Compound; Symmetry; System; Theory; Remark; Result
iridium (Ir); Fm-3m, No. 225; Fe_Ir; PBEsol on r2SCAN geometries; not checked against measurements; dissolution energy of Fe, referenced to bulk Fe -0.35 eV
extra Cd atom in FSG dielectric (SiOF) (7% F); -; defect charge +2, EF at mid-gap, mean over cells (lowest-energy site in each); PBEsol on r2SCAN geometries; "not checked against measurements; the glass is a bond-switching model"; "E_sol (ref. bulk Cd) 3.32 eV; insertion energy relative to an isolated Cd atom 2.13 eV"
ditantalum nitride (Ta2N); P-31m, No. 162; Sn_N, lowest-energy inequivalent site, rich limits bounded by the elemental phases or spontaneous vacancy formation, competing compounds not considered; optB86b-vdW on r2SCAN geometries; not checked against measurements; "dissolution energy of Sn from bulk Sn (Ta-rich) 7.09 eV; dissolution energy of Sn from bulk Sn (N-rich) 10.18 eV"
ruthenium metal (Ru); P63/mmc, No. 194; vacancy-trapped oxygen, O adjacent to 3 Ru, relative to the vacancy-free host and O2 gas; r2SCAN meta-GGA; not checked against measurements; "E_sol (no ZPE) 1.41 eV; solution energy E_sol including zero-point energy 1.44 eV"
interstitial Rh in amorphous SiO2; -; defect charge -1, EF at mid-gap, mean over cells (lowest-energy site in each); PBEsol on r2SCAN geometries; "not checked against measurements; a learned potential made the glass"; "E_sol (ref. bulk Rh) 5.11 eV; insertion energy relative to an isolated Rh atom -1.56 eV"
zirconium mononitride (ZrN); Fm-3m, No. 225; Zn_N, chemical potentials bounded by the elemental phases or spontaneous vacancy formation, competing compounds not considered; r2SCAN meta-GGA; not checked against measurements; "dissolution energy of Zn from bulk Zn (Zr-rich) 3.16 eV; dissolution energy of Zn from bulk Zn (N-rich) 5.38 eV"
a-C:H with 36 at.% H (modeled as C96H54); -; one NH3 molecule, lowest-energy site in one cell, centered 2.67 Å from the nearest atom of the pristine glass, shortest H–H contact 2.36 Å; rev-vdW-DF2 on r2SCAN+rVV10 geometries; "not checked against measurements; the glass is a bond-switching model; for the intact gas, which may also react with the glass"; incorporation energy relative to the isolated gas species (negative if bound) -0.44 eV
an extra Mg atom in amorphous Cu50Ta50; -; relaxed from the largest voids, mean over sites; r2SCAN meta-GGA; "not checked against measurements; a learned potential made the glass"; "E_sol (ref. bulk Mg) 0.82 eV; solution energy at the easiest hop's saddle against bulk Mg 2.21 eV"
amorphous SiO2 with one OH group to six Si (modelled as Si36O75H6); -; one CO molecule, at one cell's lowest site, centred 3.27 Å from the nearest atom of the undisturbed glass, closest contact C to O 3.13 Å; r2SCAN on r2SCAN+rVV10 geometries; "not checked against measurements; the glass is a bond-switching model"; incorporation energy relative to the isolated gas species (negative if bound) -0.13 eV
ruthenium aluminide (RuAl); Pm-3m, No. 221; Mo_Ru, chemical potentials bounded by the elemental phases or spontaneous vacancy formation, competing compounds not considered; PBEsol on r2SCAN geometries; not checked against measurements; "dissolution energy of Mo from bulk Mo (Ru-rich) 1.23 eV; dissolution energy of Mo from bulk Mo (Al-rich) -0.02 eV"
TiB2; P6/mmm; W on Ti's site; r2SCAN meta-GGA; "not checked against measurements; may not be converged with the cell's size"; dissolution energy of W with elemental bulk W and Ti as reference states 2.27 eV
tantalum hemicarbide (Ta2C); P-3m1, No. 164; Si_Ta, chemical potentials bounded by the elemental phases or spontaneous vacancy formation, competing compounds not considered; optB86b-vdW on r2SCAN geometries; not checked against measurements; "dissolution energy of Si from bulk Si (Ta-rich) 2.90 eV; dissolution energy of Si from bulk Si (C-rich) 1.90 eV"
an extra Cu atom in silicon-rich hydrogenated amorphous silicon nitride (SiN:H) with 13% H; -; charge -1, Fermi level at mid-gap, mean over cells' lowest sites; r2SCAN+rVV10 on r2SCAN geometries; "not checked against measurements; the glass is a bond-switching model; the guest binds to a flaw of the glass in some cells"; "E_sol (ref. bulk Cu) 1.70 eV; insertion energy relative to an isolated Cu atom -2.43 eV"
interstitial La in amorphous AlN; -; defect charge +1, EF at mid-gap, mean over cells (lowest-energy site in each); r2SCAN meta-GGA; "not checked against measurements; a learned potential made the glass; the glass settled further in some cells"; "E_sol (ref. bulk La) -0.21 eV; insertion energy relative to an isolated La atom -4.14 eV"
purple gold (AuAl2); Fm-3m, No. 225; fluorine trapped by the aluminum vacancy, 1 Al in the F coordination shell, counting Al vacancy formation relative to pure Al, F supplied by HF with loss of H2; r2SCAN meta-GGA; "not checked against measurements; it has a very soft mode at the vacancy, so its vibrations are rough"; solution energy E_sol including zero-point energy 1.87 eV
Mo_i in Si-rich a-SiN:H with 13 at.% H; -; defect charge +1, EF at mid-gap, mean over cells (lowest-energy site in each); HSE06 on r2SCAN geometries; "not checked against measurements; the glass is a bond-switching model"; insertion energy relative to an isolated Mo atom -2.91 eV
a-SiO2 with one OH per six Si and one extra La atom; -; in the 0 charge state, mean over the most stable site of each cell; DD-PBE0 on r2SCAN geometries; "not checked against measurements; the glass is a bond-switching model; this method may prefer other sites"; insertion energy relative to an isolated La atom -4.56 eV
interstitial Mo in amorphous Ta36Si14N50; -; initially placed in the largest voids and relaxed, averaged over sites; RPBE on r2SCAN geometries; "not checked against measurements; a learned potential made the glass; the glass settled further at some sites"; E_sol (ref. bulk Mo) 0.77 eV
Nb4N3; I4/mmm; Co on Nb's site, the lowest of the inequivalent sites, rich limits set by the pure elements or spontaneous vacancies, ignoring other compounds; optB86b-vdW on r2SCAN geometries; not checked against measurements; "dissolution energy of Co from bulk Co (Nb-rich) 2.61 eV; dissolution energy of Co from bulk Co (N-rich) 0.60 eV"
hydrogenated amorphous silicon, with 10% H (modelled as H12Si108); -; one Ar atom, at one cell's lowest site, centred 2.83 Å from the nearest atom of the undisturbed glass, closest contact Ar to Si 2.98 Å; r2SCAN on r2SCAN+rVV10 geometries; "not checked against measurements; a learned potential made the glass"; incorporation energy relative to the isolated gas species (negative if bound) 0.81 eV
an extra Mg atom in amorphous SiO2 of ordinary density, built by bond switching; -; charge +2, Fermi level at mid-gap, mean over cells' lowest sites; r2SCAN+rVV10 on r2SCAN geometries; "not checked against measurements; the glass is a bond-switching model"; "E_sol (ref. bulk Mg) -0.24 eV; insertion energy relative to an isolated Mg atom -2.05 eV"
Al3Ru2; I4/mmm, No. 139; nitrogen trapped by the ruthenium vacancy, N neighboring 5 Al, incl. Ru vacancy formation, μ_N from NH3 with H2 as product, μ_Ru from pure Ru; RPBE on rescaled r2SCAN geometries; not checked against measurements; "E_sol (no ZPE) 2.93 eV; ZPE-corrected solution energy (ZPE from r2SCAN) 2.53 eV"
amorphous organosilicate dielectric (SiCOH) averaging 0.67 methyl groups per silicon atom (simulated as Si27C18O45H54); -; one HF molecule, deepest energy well in a single cell, centered 2.12 Å from the closest atom of the undisturbed matrix, with a closest contact of 1.59 Å between H and O; rev-vdW-DF2 on r2SCAN+rVV10 geometries; "not checked against measurements; the glass is a bond-switching model"; incorporation energy relative to the isolated gas species (negative if bound) -0.45 eV
an extra Cu atom in amorphous Y2Si2O7; -; charge +1, Fermi level at mid-gap, mean over cells' lowest sites; r2SCAN meta-GGA; "not checked against measurements; a learned potential made the glass; the glass settled further in some cells"; "E_sol (ref. bulk Cu) 1.29 eV; insertion energy relative to an isolated Cu atom -2.61 eV"